- Fe3In (space group P63/mmc), spins parallel: PBEsol magnetization M 1.66 μB/atom
- tetragonal LiS (space group I4/mmm, tetragonal): TASK hole conductivity effective mass (directional harmonic mean) 0.871 m0
- trigonal Sr$_3$ZnSb$_2$O$_9$ (space group P$\bar{3}$m1, trigonal): PET-OMat-S (machine-learned potential) volume 13.3 Å^3/atom
- orthorhombic Eu$_2$SnSeTe$_2$ (space group Immm, orthorhombic): N12 (remark: doubtful: it includes the strain energy of another functional's geometry) formation energy per atom -1.16 eV per atom
- HP1-SiS$_2$, +2.4% [010]/[100] shear strain: r²SCAN+D3(BJ) calculated energy band gap 3.41 eV
- tetragonal VBAsO (space group P4/nmm, tetragonal): MACE-MPA-0 (machine-learned potential) (remark: without LO-TO splitting) highest Γ-point phonon frequency 651 1/cm
- Pd6Cu2Zn (space group Fmmm): HSE06 formation energy per atom -0.31 eV per atom
- CoNi3Si4 (space group Pmc21), -1.5% biaxial strain in the (001) plane: PBEsol volume 11.5 Å^3/atom